Calculated properties

BaSrPb2S4 (space group P2/m), lattice parameters set to BaSrPb2Se4 values
functional: GGA-PBEsol
K0: 33 GPa

Sb2As2Te3 (space group Pm)
functional: DFT-LDA
computed bandgap: 0.00 eV

Sr2Pd2Ag (space group C2/c)
functional: GGA-PBEsol
mean atomic volume: 23.5 A^3/atom

Hf2ReS3Se3 (space group Cm)
functional: r2SCAN+D3(BJ)
shortest S nearest-neighbour distance: 2.423 Å
largest S–ligand distance in the first coordination shell: 2.603 Å